amorphous Al28.8B11.2O60 by r²SCAN+rVV10 (remark: a learned potential made the glass) => material density 2.866 g/cm^3, E-modulus 133.627 GPa, average cation coordination 4.242, mean bond distance 1.724 Å, E_form -3.021 eV per atom
amorphous Al2SiO5, substitutional chlorine impurity at the oxygen site, site-averaged, electron reservoir at the VBM and atomic reservoirs of Cl2 and O2 molecules by r2SCAN (remark: the same calculation in HSE06 failed its lab check; a learned potential made the glass) => defect formation energy E_f in the +1 charge state 1.55 eV, defect formation energy E_f in the 0 charge state 5.38 eV, defect formation energy E_f in the -1 charge state 8.63 eV
amorphous Sb29Ge26Te24Se21 by r²SCAN with HSE06's shift (remark: a learned potential made the glass) => refractive index at a wavelength of 1550 nm 4.659
amorphous germanium-tellurium-sulfur (13 at.% Ge, 52 at.% Te and 35 at.% S) by r²SCAN+rVV10 (remark: a learned potential made the glass; this method failed its lab check; its conductivities tend to be low) => Allen–Feldman (AF) thermal conductivity at T = 300 K 0.133 W m-1 K-1, thermal diffusivity a (T = 300 K) 0.109 mm²/s
amorphous Zn14.1Mg13.7In13.2Ga4.6O54.4 by r²SCAN+rVV10 (remark: a learned potential made the glass; this method failed its lab check; its conductivities tend to be low) => thermal conductivity (Allen-Feldman, 100 K) 0.449 W m-1 K-1, thermal conductivity (Allen-Feldman, 150 K) 0.604 W m-1 K-1, thermal conductivity (Allen-Feldman, 200 K) 0.713 W m-1 K-1, thermal conductivity (Allen-Feldman, 250 K) 0.787 W m-1 K-1, thermal conductivity (Allen-Feldman, 400 K) 0.899 W m-1 K-1, thermal conductivity (Allen-Feldman, 500 K) 0.931 W m-1 K-1
zirconium-silicon glass (61 at.% Zr and 39 at.% Si) by r2SCAN (remark: a learned potential made the glass; not converged) => absolute Seebeck coefficient at 300 K 0.1 uV/K
amorphous Si46H27C14N13 at 2.032 g/cm³ by r²SCAN+rVV10 (remark: a learned potential made the glass; this method failed its lab check; its conductivities tend to be low) => thermal conductivity (Allen-Feldman, 600 K) 0.671 W m-1 K-1
iron-cobalt-phosphorus glass (60 at.% Fe, 24 at.% Co and 16 at.% P) by r2SCAN (remark: a learned potential made the glass) => material density 7.50 g/cm^3